DFT results

the reaction Ru(EtCp)2* + H* → Ru(EtCp)* + EtCpH* on Ru(0001), EtCpH: 1-ethylcyclopentadiene / r²SCAN+rVV10//rev-vdW-DF2 (remark: this method puts whole depositions too far uphill) / ΔrE for separately adsorbed species -1.63 eV
cyclo[CH(O)CHCHCHCHCH]* → C6H6* + O* on Mo(321) / r²SCAN+rVV10//rev-vdW-DF2 (remark: not checked against measurements) / ΔrE for separately adsorbed species -1.66 eV